DFT results

formula; method; remark; downhill hop rate across the step edge, per path, 25 °C [s⁻¹]; downhill hop rate across the step edge, per path, 100 °C [s⁻¹]; downhill hop rate across the step edge, per path, 250 °C [s⁻¹]; downhill hop rate across the step edge, per path, 400 °C [s⁻¹]
single rhodium adatom at an A-type step, with its square microfacet, on Cu(111); transition-state theory on RPBE with r2SCAN+rVV10's prefactor; "the same calculation in r2SCAN+rVV10 missed its lab check on barriers; the adatom is metastable, as it's lower once it enters or rearranges the surface"; 0.00089; 1.2; 4000; 370000